DFT results

* Ge4Te3Se (space group P2/c), (010) surface: band alignment in G0W0 (on r²SCAN's bands) (remark: the crystal distorts in a learned potential) G₀W₀ minimum band-edge margin for overall water splitting at neutral pH on the lowest-energy surface -0.41 eV